{"formula": "junction between Si1−xGex (x = 0.25) and Si1−xSnx (x = 0.03125) on Si(110)", "xc": "HSE06+SOC", "conduction band offset of Si0.96875Sn0.03125 with respect to Si0.75Ge0.25 [eV]": -0.089, "valence band offset of Si0.75Ge0.25 with respect to Si0.96875Sn0.03125 [eV]": 0.130, "calculated energy gap of Si0.75Ge0.25 [eV]": 0.907, "calculated energy gap of Si0.96875Sn0.03125 [eV]": 0.948}
{"formula": "junction between SrSnO3 and BaZrxGe1−xO3 (x = 0.5) on GdScO3(001)", "xc": "a dielectric-dependent hybrid+SOC", "remark": "this method failed a lab check: barrier for electrons", "conduction band offset of BaZr0.5Ge0.5O3 with respect to SrSnO3 [eV]": 1.987}
{"formula": "In0.125Ga0.875As0.0625Sb0.9375/GaSb on GaSb(001)", "xc": "HSE06+SOC", "conduction band offset of GaSb with respect to In0.125Ga0.875As0.0625Sb0.9375 [eV]": 0.163, "valence band offset of In0.125Ga0.875As0.0625Sb0.9375 with respect to GaSb [eV]": 0.013, "calculated energy gap of In0.125Ga0.875As0.0625Sb0.9375 [eV]": 0.413, "calculated energy gap of GaSb [eV]": 0.589}
{"formula": "junction between HgxZn1−xSe (x = 0.4375) and CdS1−xTex (x = 0.0625) on InP(001)", "xc": "HSE06+SOC", "conduction band offset of CdS0.9375Te0.0625 with respect to Hg0.4375Zn0.5625Se [eV]": 0.315, "valence band offset of Hg0.4375Zn0.5625Se with respect to CdS0.9375Te0.0625 [eV]": 0.488, "calculated energy gap of Hg0.4375Zn0.5625Se [eV]": 0.986, "calculated energy gap of CdS0.9375Te0.0625 [eV]": 1.790}